Formula	Symmetry	System	Theory	Result	observed
Cs3BAs2	#15	-	r²SCAN	density 3.90 g/cc; energy above the convex hull of competing phases -74 meV atom⁻¹; atomization energy per atom 2.87 eV/atom	Cs3BAs2 (monoclinic): density = 3.929 g/cm³ (single crystal, X-ray density)
RhPd2Bi	#51	-	r2SCAN+rVV10	incompressibility 171 GPa	-
O1-NiO2	P-3m1	Rh on Ni's site	the study of a defect (r2SCAN+rVV10, along one configuration coordinate)	full width at half maximum of the defect emission at 300 K 0.14 eV	-
Li7VAs4	P42/nmc	-	HSE	theoretical band gap 1.17 eV	-